DFT results

Ni$_{2}$Mn$_{3}$O$_{8}$ (100) in C2/m
functional: r2SCAN+U
surface energy: 0.7 J/m²

Sr$_{2}$F$_{5}$ (130) in Ibam
functional: r2SCAN
surface energy: 0.5 J/m²